compound	symmetry	system	functional	remark	result
activated complex through which TaH<sub>2</sub>F<sub>3</sub> and SiH<sub>4</sub> exchange ligands in the gas phase to form TaH<sub>3</sub>F<sub>2</sub> and SiH<sub>3</sub>F	-	singlet PES	ωB97X-D3(BJ)	-	Ta-F distance (breaking bond) 2.12 Å; Ta-F Mayer bond order (breaking bond) 0.41; Si-H distance (breaking bond) 1.79 Å; Si-H Mayer bond order (breaking bond) 0.35; Ta-H distance (forming bond) 1.83 Å; Ta-H Mayer bond order (forming bond) 0.58
MoP (molybdenum phosphide)	P-6m2	beryllium impurity atoms dissolved, chemical-potential range limited by precipitation of the pure elements or by vacancies forming spontaneously, without other compounds as competing phases	optB86b-vdW on r²SCAN geometries	the same calculation in r2SCAN missed its lab check; this route is in doubt	equilibrium activation energy of diffusion by Mo vacancies, from its most stable site (Mo-rich) 8.28 eV; equilibrium activation energy of diffusion by Mo vacancies, from its most stable site (P-rich) 4.45 eV
polar orthorhombic hafnium oxide	Pca2<sub>1</sub>	(Si<sub>Hf</sub>–Ti<sub>Hf</sub>) defect complex, charge -3, spin 3/2, about C1 symmetry, nucleus: Ti with 7 O at 2.19 to 2.40 Å, part of the defect and with the most spin	DFT-HSE06	a state with opposed spins is lower; the ground state is unsure; the electron may be partly the host's own	net spin on the atom (in its Voronoi cell) 1.675 electrons; net s spin on the atom (in its PAW sphere) 0.008 electrons; net p spin on the atom (in its PAW sphere) 0.011 electrons; net d spin on the atom (in its PAW sphere) 1.573 electrons
α-quartz germanium dioxide	-	B<sub>Ge</sub> defect, total spin moment of 1 μB in the 0 charge state and 0 μB in the -1 charge state	HSE06 + one-dimensional multiphonon theory	the carrier changes its orbital on the way; one vibration describes it poorly; such values missed their lab check badly, and real capture can be far faster	direct multiphonon capture cross-section at 300 K (electron capture at charge 0) 9.3e-22 cm²; direct multiphonon capture cross-section at 150 K (electron capture at charge 0) 1.7e-22 cm²; direct multiphonon capture cross-section at 450 K (electron capture at charge 0) 4.7e-21 cm²; direct multiphonon capture coefficient at 300 K (electron capture at charge 0) 1.7e-14 cm³/s; activation energy of the capture cross-section near 300 K (electron capture at charge 0) 0.09 eV
bare RuAl(110)	-	C atom (bonded to H, 2 C and Ru; C-C 1.50 to 1.51 Å, C-Ru 2.14 Å) of intact adsorbed RuCp2, coverage 1.00 per nm²	PBEsol ΔSCF on r²SCAN+rVV10 geometries	not checked against measurements; partly dissociated, with a bond stretched by over 18%; at best metastable, as a reacted form is lower	core-level C 1s binding-energy shift (relative to C bonded to H, 2 C and Ru in gaseous RuCp2, after adding the adsorbate-free surface's work function) -1.36 eV
tungstenite (tungsten disulfide)	P6<sub>3</sub>/mmc	(N<sub>S</sub>–N<sub>S</sub>) defect complex, 2H polytype, at the measured lattice, charge 0, Cs symmetry, local vibrational mode: the 3rd highest of 8, shared by the defect's N and N	DFT-HSE06	-	harmonic wavenumber 620 cm-1
a-InGaZnO<sub>4</sub> with 6.9 surface OH sites per nm²	-	band of the Ga-O stretch of OH bonded to Ga (the higher in wavenumber of 2 such; one mode per cell) at the reacting site before the step O-H* + WF6 → O-WF5* + HF, 1.2 nm² supercell	DFT-PBEsol	not checked against measurements; one small patch, and a learned potential made the glass	infrared intensity (per cell, field normal to the surface) 23 km/mol
ZrSi<sub>2</sub> (zirconium disilicide)	Cmcm	Cl<sub>i</sub> defect, Cl kicks out one Si and occupies its site, HCl and H<sub>2</sub> partial pressures of 1 bar each, neglecting compound formation	DFT-r2SCAN	not checked against measurements	log10 of the solubility in Cl atoms per host atom (100 °C) -69.6; log10 of the solubility in Cl atoms per host atom (400 °C) -40.7; log10 of the solubility in Cl atoms per host atom (800 °C) -27.1